Crystal  Case  Functional  Remark  Result
aqueous conversion of [Hg(NH3)(H2O)5]²⁺ (distorted octahedral, singlet) to [Hg(NH3)(H2O)4]²⁺ (trigonal bipyramidal, singlet)  water gained or lost referenced to the liquid  r²SCAN-D4/SMD//B3LYP-D4 with no outer waters  not checked against measurements  standard Gibbs energy change at 25 °C 4.1 kJ/mol
(111) face of silicon with all top-layer atoms singly terminated by OH  etch step (*Si)3Si(OH) + HBr(g) → (*Si)3SiBr + H2O(g) (HBr replacing OH), 1.15 nm² slab model  HSE06-D3(BJ)//r²SCAN+rVV10 with a ωB97M-V cluster correction  not checked against measurements  reaction energy (from the separated reactants to the separated products) -0.34 eV; reaction energy (from the separated reactants to the adsorbed products, before desorption) -0.51 eV; desorption energy of the gaseous product 0.16 eV
surface reaction Ru(acac)2(ads) → Ru(acac)(ads) + acac(ads) on Ru(10-11)  acac: acetylacetonate  harmonic transition-state theory on RPBE//rev-vdW-DF2  close to its periodic image, so may depend on the cell's size; no saddle, and the path may rise further  log10 of the backward rate constant in s⁻¹ (300 °C, per site at unit coverages) 0.5
a-In–Ga–Zn–O with cation ratio In:Ga:Zn = 1:3:2  O atom (of a hydroxyl; neighbours Ga at 1.88 Å (which has 4 O), Zn at 1.97 Å (4 O), Zn at 2.39 Å (5 O); H at 0.981 Å; 0.98 Å from the defect) at interstitial H (charge +1; as a hydroxyl; nearest metals Ga at 2.3 Å, Zn at 2.4 Å, Zn at 2.7 Å, Zn at 2.7 Å and Ga at 3.2 Å)  r2SCAN meta-GGA  not checked against measurements; a learned potential made the glass; without the cell's charged background, about 0.2 eV higher per unit of positive charge; with the core hole its sign may differ  initial-state O 1s binding-energy shift (relative to its element's mean in the defect-free film) 1.29 eV; initial-state O 1s binding-energy shift (relative to the same atom without the defect) 2.01 eV